Within LAK on r2SCAN geometries, an O atom (bonded to 2 In and 1 Ga; to 2 In, 1 Ga and 1 Zn without the defect; 2.77 Å from the defect) at an O vacancy (charge +2; the missing O was bonded to 3 In; nearest metals In at 1.9 Å, In at 2.3 Å, In at 2.3 Å, Ga at 3.0 Å and Ga at 3.5 Å) in a-InGaZnO4 (cooling rate 3 K/ps) (remark: such values missed their lab check; a learned potential made the glass) is found to have a quadrupole coupling C_Q of ¹⁷O of 3.61 MHz.
An O atom (bonded to 1 In and 3 Zn; 3.60 Å from the defect) at an O vacancy (charge +2; the missing O was bonded to 2 In and 2 Zn; nearest metals In at 1.8 Å, Zn at 2.2 Å, Zn at 2.5 Å, In at 2.9 Å and Zn at 3.2 Å) in a-In-Zn-O (cation ratio In:Zn = 1:5) was studied in r2SCAN (remark: such values missed their lab check; a learned potential made the glass), where its quadrupole coupling C_Q of ¹⁷O equals 2.11 MHz and its field-gradient asymmetry η equals 0.12.
An O atom (bonded to 2 In, 1 Ga and 1 Zn; 3.43 Å from the defect) at interstitial H (charge +1; as a hydroxyl; nearest metals Zn at 2.3 Å, In at 2.6 Å, In at 2.7 Å, In at 2.7 Å and Zn at 3.0 Å) in amorphous oxide with a metal composition of In:Ga:Zn = 5:1:3 was studied in LAK on r2SCAN geometries (remark: such values missed their lab check; a learned potential made the glass), where its quadrupole coupling C_Q of ¹⁷O equals -1.70 MHz.